Computed values

Within r2SCAN+U+rVV10, Fr2FeCl6 in Fm-3m is found to have a volume per atom of 29.8 Å³ per atom.
NbSiAs in P4/nmm was studied in r²SCAN, where its elastic stiffness constant C<sub>11</sub> equals 303 GPa, its elastic stiffness constant C<sub>12</sub> equals 88.5 GPa, its elastic stiffness constant C<sub>13</sub> equals 84.3 GPa, its elastic stiffness constant C<sub>33</sub> equals 317 GPa, its elastic stiffness constant C<sub>44</sub> equals 80.3 GPa and its elastic stiffness constant C<sub>66</sub> equals 148 GPa.